Computed values

cesium palladium carbide (Cs2PdC2) (#164) was studied in r2SCAN, where its calculated E_g^dir equals 1.895 eV.